crystal  case  functional  remark  result
gas-phase reaction Pd(dmp)2 → Pd(dmp) + dmp  dmp: 3-dimethylaminopropyl  ωB97M-V//PBE0-D3(BJ)  not checked against measurements; unsure, as CCSD(T) disagrees  BDE at 298 K 333.5 kJ/mol; Gibbs free energy of reaction at 298 K and 1 bar 258 kJ/mol; Gibbs free energy of reaction at 500 K and 1 bar 206 kJ/mol; Gibbs free energy of reaction at 700 K and 1 bar 155 kJ/mol
gas-phase reaction Mo(EtCp)2H2 → Mo(EtCp)H2 + EtCp  -  PBE0-D3(BJ)  not checked against measurements; a ground state's spin is unsure  BDE at 298 K 474.9 kJ/mol; entropy change of the reaction at 298 K and 1 bar 268 J/(mol K)
gas-phase reaction InFCl2 → InFCl + Cl  -  r2SCAN-D4//PBE0-D3(BJ)  not checked against measurements  BDE at 298 K 350.0 kJ/mol
the gas-phase reaction InMe2(NHMe) → InMe2 + NHMe  -  ωB97M-V//PBE0-D3(BJ)  not checked against measurements  BDE at 298 K 288.9 kJ/mol; Gibbs free energy of reaction at 298 K and 1 bar 238 kJ/mol; Gibbs free energy of reaction at 500 K and 1 bar 202 kJ/mol; Gibbs free energy of reaction at 700 K and 1 bar 166 kJ/mol
the gas-phase reaction SiEt3 → SiEt2 + Et  -  CCSD(T)//PBE0-D3(BJ)  -  BDE at 298 K 245.3 kJ/mol
gas-phase reaction Ru(allyl)2(cod) → Ru(allyl)(cod) + allyl  cod: 1,5-cyclooctadiene  ωB97M-V//PBE0-D3(BJ)  not checked against measurements; unsure, as CCSD(T) disagrees  BDE at 298 K 246.6 kJ/mol; Gibbs free energy of reaction at 298 K and 1 bar 178 kJ/mol; Gibbs free energy of reaction at 500 K and 1 bar 132 kJ/mol; Gibbs free energy of reaction at 700 K and 1 bar 86 kJ/mol
gas-phase reaction GeF3(OH) → GeF3 + OH  -  ωB97M-V//PBE0-D3(BJ)  not checked against measurements  BDE at 298 K 424.9 kJ/mol; Gibbs free energy of reaction at 298 K and 1 bar 381 kJ/mol; Gibbs free energy of reaction at 500 K and 1 bar 351 kJ/mol; Gibbs free energy of reaction at 700 K and 1 bar 321 kJ/mol
gas-phase reaction PH2(iBu) → PH2 + iBu  -  r2SCAN-D4//PBE0-D3(BJ)  -  BDE at 298 K 265.4 kJ/mol
gas-phase reaction AlCl3(PH3) → AlCl3 + PH3  -  ωB97M(2)//PBE0-D3(BJ)  this method missed its lab check  BDE at 298 K 74.9 kJ/mol
the gas-phase reaction WCl3(NH2)3 → WCl3(NH2)2 + NH2  -  ωB97M-V//PBE0-D3(BJ)  not checked against measurements  BDE at 298 K 195.6 kJ/mol; Gibbs free energy of reaction at 298 K and 1 bar 143 kJ/mol; Gibbs free energy of reaction at 500 K and 1 bar 108 kJ/mol; Gibbs free energy of reaction at 700 K and 1 bar 73 kJ/mol
gas-phase reaction AsCl2(OtBu) → AsCl2 + OtBu  -  PBE0-D3(BJ)  not checked against measurements  BDE at 298 K 288.8 kJ/mol; entropy change of the reaction at 298 K and 1 bar 186 J/(mol K)
gas-phase reaction AlMe2Br → AlMe2 + Br  -  ωB97M-V//PBE0-D3(BJ)  not checked against measurements  BDE at 298 K 443.9 kJ/mol; Gibbs free energy of reaction at 298 K and 1 bar 407 kJ/mol; Gibbs free energy of reaction at 500 K and 1 bar 381 kJ/mol; Gibbs free energy of reaction at 700 K and 1 bar 355 kJ/mol
the gas-phase reaction SCl → S + Cl  -  CCSD(T)//PBE0-D3(BJ)  not checked against measurements  BDE at 298 K 267.8 kJ/mol
gas-phase reaction LaCp2(SiH3) → LaCp2 + SiH3  -  PBE0-D3(BJ)  not checked against measurements  BDE at 298 K 247.7 kJ/mol; entropy change of the reaction at 298 K and 1 bar 135 J/(mol K)
gas-phase reaction AsH2(NCO) → AsH2 + NCO  -  PBE0-D3(BJ)  not checked against measurements  BDE at 298 K 309.4 kJ/mol; entropy change of the reaction at 298 K and 1 bar 148 J/(mol K)
gas-phase reaction W(tBu)Cl5 → WCl5 + tBu  -  r2SCAN-D4//PBE0-D3(BJ)  spin-orbit coupling is treated only roughly  BDE at 298 K 49.3 kJ/mol
gas-phase reaction In(NMe2)(OH)2 → In(NMe2)(OH) + OH  -  CCSD(T)//PBE0-D3(BJ)  not checked against measurements; the program warned about an electronic state  BDE at 298 K 354.2 kJ/mol
the gas-phase reaction MoOBr4 → MoBr4 + O  -  ωB97M(2)//PBE0-D3(BJ)  not checked against measurements  BDE at 298 K 474.2 kJ/mol
the gas-phase reaction VCl3I → VCl3 + I  -  ωB97M(2)//PBE0-D3(BJ)  -  BDE at 298 K 191.5 kJ/mol
the gas-phase reaction GeH3(NH2) → GeH2(NH2) + H  -  PBE0-D3(BJ)  -  BDE at 298 K 324.2 kJ/mol; entropy change of the reaction at 298 K and 1 bar 114 J/(mol K)
gas-phase reaction SiF3(NEtMe) → SiF2(NEtMe) + F  -  PBE0-D3(BJ)  -  BDE at 298 K 650.8 kJ/mol; entropy change of the reaction at 298 K and 1 bar 147 J/(mol K)
gas-phase reaction Ti(OMe)3(OiPr) → Ti(OMe)2(OiPr) + OMe  -  ωB97M(2)//PBE0-D3(BJ)  not checked against measurements  BDE at 298 K 392.3 kJ/mol
gas-phase reaction Y(tfac)3 → Y(tfac)2 + tfac  tfac: trifluoroacetylacetonato  ωB97M-V//PBE0-D3(BJ)  not checked against measurements; the functionals disagree widely  BDE at 298 K 514.3 kJ/mol; Gibbs free energy of reaction at 298 K and 1 bar 455 kJ/mol; Gibbs free energy of reaction at 500 K and 1 bar 410 kJ/mol; Gibbs free energy of reaction at 700 K and 1 bar 365 kJ/mol
the gas-phase reaction Ru(CO)3(tBu-dad) → Ru(CO)2(tBu-dad) + CO  tBu-dad: 1,4-di-tert-butyl-1,4-diazabutadiene  ωB97M-V//PBE0-D3(BJ)  this method missed its lab check; the functionals disagree widely; a ground state's spin is unsure  BDE at 298 K 119.5 kJ/mol; Gibbs free energy of reaction at 298 K and 1 bar 70 kJ/mol; Gibbs free energy of reaction at 500 K and 1 bar 35 kJ/mol; Gibbs free energy of reaction at 700 K and 1 bar 1 kJ/mol
gas-phase reaction MoF5(NH2) → MoF5 + NH2  -  PBE0-D3(BJ)  not checked against measurements  BDE at 298 K 212.1 kJ/mol; entropy change of the reaction at 298 K and 1 bar 179 J/(mol K)
gas-phase reaction MnCp(CO)2(PMe3) → MnCp(CO)2 + PMe3  -  PBE0-D3(BJ)  this method missed its lab check; a ground state's spin is unsure  BDE at 298 K 198.0 kJ/mol; entropy change of the reaction at 298 K and 1 bar 207 J/(mol K)
gas-phase reaction BMe2(NCO) → BMe2 + NCO  -  ωB97M-V//PBE0-D3(BJ)  not checked against measurements  BDE at 298 K 572.1 kJ/mol; Gibbs free energy of reaction at 298 K and 1 bar 523 kJ/mol; Gibbs free energy of reaction at 500 K and 1 bar 487 kJ/mol; Gibbs free energy of reaction at 700 K and 1 bar 451 kJ/mol
gas-phase reaction SiH3Et → SiH3 + Et  -  PBE0-D3(BJ)  -  BDE at 298 K 338.1 kJ/mol; entropy change of the reaction at 298 K and 1 bar 175 J/(mol K)
gas-phase reaction BCl(OiPr)2 → BCl(OiPr) + OiPr  -  PBE0-D3(BJ)  not checked against measurements  BDE at 298 K 542.0 kJ/mol; entropy change of the reaction at 298 K and 1 bar 200 J/(mol K)
the gas-phase reaction PCl2(OEt) → PCl2 + OEt  -  ωB97M(2)//PBE0-D3(BJ)  not checked against measurements  BDE at 298 K 372.3 kJ/mol
gas-phase reaction Zr(MeCp)Br3 → Zr(MeCp)Br2 + Br  -  r2SCAN-D4//PBE0-D3(BJ)  not checked against measurements  BDE at 298 K 394.8 kJ/mol
gas-phase reaction InMe3 → InMe2 + Me  -  ωB97M-V//PBE0-D3(BJ)  not checked against measurements  BDE at 298 K 269.9 kJ/mol; Gibbs free energy of reaction at 298 K and 1 bar 224 kJ/mol; Gibbs free energy of reaction at 500 K and 1 bar 191 kJ/mol; Gibbs free energy of reaction at 700 K and 1 bar 158 kJ/mol